First-principles data

With r²SCAN+rVV10//rev-vdW-DF2, we obtain for AlH3(N(CH3)3) adsorbed on Ir(111) precovered with 1.9 hfac per nm² (1.61 nm² cell, hfac: hexafluoroacetylacetonate) (remark: a rough estimate, and no saddle) an energy to press the molecule through the layer, relative to the gas of -0.03 eV.
Calculations on AlH(CH3)2 on the Al/Co-terminated (110) surface of CoAl at an initial CH3 coverage of 6.6 nm⁻² (A = 0.91 nm²) with optB88-vdW//rev-vdW-DF2 (remark: a rough estimate, and no saddle) yield an energy to press the molecule through the layer, relative to the gas of 0.23 eV.
Calculations on CoCp(CO)2 adsorbed on Co/Si-terminated CoSi(100) precovered with 5.1 I per nm² (A = 1.56 nm²) with RPBE//rev-vdW-DF2 (remark: a rough estimate, and no saddle) yield an energy to press the molecule through the layer, relative to the gas of 3.05 eV.
With RPBE//rev-vdW-DF2, we obtain for Al(C2H5)3/Al-terminated Al3Ta(110) with an I precoverage of 5.0 nm⁻² (A = 1.4 nm²) (remark: a rough estimate, and no saddle) an energy to press the molecule through the layer, relative to the gas of 2.33 eV.